With scalar-relativistic r²SCAN, we obtain for an isolated pair of neutral S and Kr atoms (lowest electronic state found, spin-unrestricted) a spin-squared expectation value ⟨S²⟩ at 1.8 Å of 0.00, a spin-squared expectation value ⟨S²⟩ at 2 Å of 0.00, a spin-squared expectation value ⟨S²⟩ at 2.2 Å of 0.00, a spin-squared expectation value ⟨S²⟩ at 2.4 Å of 2.01, a spin-squared expectation value ⟨S²⟩ at 2.6 Å of 2.01 and a spin-squared expectation value ⟨S²⟩ at 2.8 Å of 2.01.
Calculations on interstitial oxygen in IrAl in No. 221 (lowest-energy site, O coordinated by 2 Al and 2 Ir, relative to gas-phase O2) with r2SCAN (remark: not checked against measurements; the real crystal is probably full of vacancies, unlike this ideal one) yield a heat of solution without zero-point correction of 1.07 eV and a solution energy E_sol including zero-point energy of 1.12 eV.